Calculated properties

| Formula | Case | Method | σn at ε = 0% [GPa] | σn at ε = 3% [GPa] | σn at ε = 6% [GPa] | σn at ε = 9% [GPa] | σn at ε = 12% [GPa] | σn at ε = 15% [GPa] |
|---|---|---|---|---|---|---|---|---|
| perfect crystal of fluorite NiSi2 | stretched perpendicular to the (111) plane at 0 K, zero lateral and shear strain, smallest unit cell, which cannot slip, positive values tensile | RPBE | -0.1 | 6.2 | 10.7 | 13.8 | 16.1 | 18.0 |